Computed values

PBE0-D3(BJ)//ωB97X-D3(BJ) gives gaseous ReCl4I (remark: the singlet is spin-contaminated, so the true gap may be twice this; strong spin-orbit coupling is left out) a singlet–triplet energy difference (singlet minus triplet) of 30.0 kJ/mol. r²SCAN-D4//ωB97X-D3(BJ) gives gaseous NiH(dmap) (dmap: 1-dimethylamino-2-propoxide) (remark: the singlet is spin-contaminated, so the true gap may be twice this) a singlet–triplet energy difference (singlet minus triplet) of 31.1 kJ/mol. ωB97M-V//ωB97X-D3(BJ) gives gaseous PtBrF5 (remark: the singlet is spin-contaminated, so the true gap may be twice this; strong spin-orbit coupling is left out) a singlet–triplet energy difference (singlet minus triplet) of 1.6 kJ/mol. r²SCAN-D4//ωB97X-D3(BJ) predicts that gaseous CuO(acac) (acac: acetylacetonate) (remark: the singlet is spin-contaminated, so the true gap may be twice this) has a singlet–triplet energy difference (singlet minus triplet) of 27.0 kJ/mol. r²SCAN-D4//ωB97X-D3(BJ) gives gaseous Rh(C2H5)Cl3I (remark: a species has a lower, rearranged form) a singlet–triplet energy difference (singlet minus triplet) of 15.4 kJ/mol. ωB97M-V//ωB97X-D3(BJ) predicts that gaseous Mo(SiCl2I)I3 (remark: the singlet is spin-contaminated, so the true gap may be twice this) has a singlet–triplet energy difference (singlet minus triplet) of 30.5 kJ/mol. ωB97M-V//ωB97X-D3(BJ) gives gaseous RhCl2F a singlet–triplet energy difference (singlet minus triplet) of 15.2 kJ/mol.